compound; symmetry; case; method; result
C7H6ClNO4S; P-1; -1.5% uniaxial strain along [001], other dimensions held; rVV10; "E_strain 0.155 meV atom⁻¹; σ (uniaxial, tension positive) -0.327 GPa"
Ti15Ru; Pm-3m; -; PET-OMat-S (machine-learned potential); "Hill shear modulus 31.17 GPa; Hill Young's modulus E_H 84.79 GPa; c11 131.5 GPa; c12 85.85 GPa; c44 38.42 GPa; Poisson's ratio (Voigt–Reuss–Hill average) 0.360"